Q: What does r²SCAN give for TiSn2O6 in P312 (remark: doubtful: a label or description may not fit the structure that was computed)?
A: The energy relative to the P-31m ordering with 67% unlike pairs is -52.00 meV per atom.